Calculated properties

Within RPBE, S at the Σ9 symmetric tilt grain boundary with [1-10] tilt axis and (221) habit plane in fcc Ir (A = 0.89 nm² per solute) (remark: the same calculation in r2SCAN missed its lab check) is found to have a segregation energy from a substitutional site in bulk Ir (negative if bound) (most stable site) of -1.37 eV. Ru at the Ir(111)/TiN(111) coincidence interface with Ti-terminated TiN (area per solute 1.02 nm², supercell with 16:13 surface cells, rotation angle 13.9°, in-plane strains in TiN of 0.8% and 0.8%) was studied in DFT (r2SCAN) (remark: not checked against measurements; an idealized interface, with no sites tried inside the TiN), where its segregation energy from a substitutional site in bulk Ir (negative if bound) (most stable site) equals 0.04 eV.